Calculated properties

NaLi2Zn3P3 (R3m, No. 160)
functional: r2SCAN
density: 3.77 g/cm³
energy above competing phases: 66 meV/atom
cohesive energy: 2.65 eV/atom

La2Th5O13 (R-3m)
functional: r2SCAN
density: 9.05 g/cm³
energy above competing phases: 2 meV/atom
cohesive energy: 7.79 eV/atom

Ti7Fe9Al2 (P-31m)
functional: r2SCAN
density: 6.66 g/cm³
energy above competing phases: 34 meV/atom
cohesive energy: 4.80 eV/atom
states at Fermi level: 0.49 per eV per atom

WIrB4 (Pmmn, No. 59), non-spin-polarized
functional: r2SCAN
density: 12.44 g/cm³
cohesive energy: 6.91 eV/atom
states at Fermi level: 0.31 per eV per atom

AgVF7 (P2_1, No. 4)
functional: r²SCAN+U
density: 3.56 g/cm³
energy above competing phases: 37 meV/atom
states at Fermi level: 0.26 per eV per atom

La3FeO6 (Cmc2_1, No. 36)
functional: r²SCAN+U
density: 5.94 g/cm³
energy above competing phases: 10 meV/atom

TlI (Fm-3m)
functional: PBE
density: 6.08 g/cm³
cohesive energy: 2.34 eV/atom
experiment: TlI (Cmcm): density = 7.056 g/cm³, cohesive energy = 2.1 eV per atom

Li4TaO4F (C2/m)
functional: r2SCAN
density: 5.32 g/cm³
cohesive energy: 5.40 eV/atom

rutile CoF2
functional: r²SCAN+U
density: 4.59 g/cm³
energy above competing phases: -367 meV/atom
experiment: density = 4.46 g/cm³ (298 K)

orthorhombic NiTa2Se5
functional: r²SCAN+rVV10
density: 7.65 g/cm³
energy above competing phases: -25 meV/atom
cohesive energy: 5.22 eV/atom
states at Fermi level: 0.18 per eV per atom

Ca4FeO5 (R-3m)
functional: r²SCAN+U+rVV10
density: 3.84 g/cm³

LiTlBe2S4 (I-4, No. 82)
functional: r²SCAN+rVV10
density: 4.10 g/cm³
energy above competing phases: 21 meV/atom
cohesive energy: 3.98 eV/atom

NaBH4 (P42/nmc)
functional: r²SCAN+rVV10
density: 1.20 g/cm³
energy above competing phases: -85 meV/atom
cohesive energy: 3.19 eV/atom
experiment: NaBH4 (face-centred cubic, Fm-3m): density = 1.074 g/cm³

MgTaRu2 (Fm-3m, No. 225)
functional: PBE
density: 11.03 g/cm³
cohesive energy: 6.12 eV/atom
states at Fermi level: 0.76 per eV per atom

MgV7O8 (C2/m, No. 12)
functional: r2SCAN
density: 5.42 g/cm³
cohesive energy: 5.88 eV/atom

Rb3MnBr5 (I4/mcm, No. 140)
functional: r²SCAN+U+rVV10
density: 3.81 g/cm³
energy above competing phases: 12 meV/atom